DFT results

YLiRb2At6 in Fm-3m, cubic by r2SCAN+rVV10 → occupation n_4p per Rb atom 6.0, normalized first moment of the occupied Rb 4p projected density of states about the VBM -10.92 eV, occupation n_4d per Y atom 1.8, normalized first moment of the occupied Y 4d projected density of states about the VBM -2.26 eV, occupation n_6p per At atom 5.5, normalized first moment of the occupied At 6p projected density of states about the VBM -1.49 eV